DFT results

Calculations on NiV4S8 [C2/m] with r²SCAN yield a mean Bader charge (Ni) of 0.84 e, a mean Bader charge (V) of 1.54 e and a mean Bader charge (S) of -0.88 e.
Calculations on CuAu5Zn8 [I-4] with r²SCAN yield a mean Bader charge (Cu) of -0.33 e, a mean Bader charge (Au) of -0.67 e and a mean Bader charge (Zn) of 0.46 e.
With r²SCAN, we obtain for La2Pd4AuSn3 [P-4m2] a mean Bader charge (La) of 1.65 e, a mean Bader charge (Pd) of -0.79 e, a mean Bader charge (Au) of -0.63 e and a mean Bader charge (Sn) of 0.17 e.
Calculations on YHg3 [P6_3/mmc] with r²SCAN yield a mean Bader charge (Y) of 1.73 e and a mean Bader charge (Hg) of -0.58 e.
With r²SCAN, we obtain for LaEuIr2B2N2 [P4mm] a mean Bader charge (La) of 1.82 e, a mean Bader charge (Eu) of 1.59 e, a mean Bader charge (Ir) of -0.64 e, a mean Bader charge (B) of 0.93 e and a mean Bader charge (N) of -1.99 e.
Calculations on Pd8Pt2Ga [C2/m] with r²SCAN yield a mean Bader charge (Pd) of -0.05 e, a mean Bader charge (Pt) of -0.19 e and a mean Bader charge (Ga) of 0.74 e.
With r²SCAN, we obtain for TaMn2Al5 [I4/mmm] a mean Bader charge (Ta) of -1.12 e, a mean Bader charge (Mn) of -0.76 e and a mean Bader charge (Al) of 0.53 e.
Calculations on orthorhombic perovskite SrRhO3 with r²SCAN yield a mean Bader charge (Sr) of 1.63 e, a mean Bader charge (Rh) of 1.59 e and a mean Bader charge (O) of -1.07 e.
With r²SCAN, we obtain for LiNpSeS [R3m] a mean Bader charge (Li) of 0.91 e, a mean Bader charge (Np) of 1.82 e, a mean Bader charge (Se) of -1.35 e and a mean Bader charge (S) of -1.38 e.
With r2SCAN+rVV10, we obtain for In10RhS10 [Pbam] a mean Bader charge (In) of 1.06 e, a mean Bader charge (Rh) of -0.95 e and a mean Bader charge (S) of -0.96 e.
Calculations on NiAu14In [Amm2] with r²SCAN yield a mean Bader charge (Ni) of 0.25 e, a mean Bader charge (Au) of -0.08 e and a mean Bader charge (In) of 0.90 e.
Calculations on AlVO3 [P1] with r2SCAN+U yield a mean Bader charge (Al) of 2.58 e, a mean Bader charge (V) of 1.90 e and a mean Bader charge (O) of -1.49 e.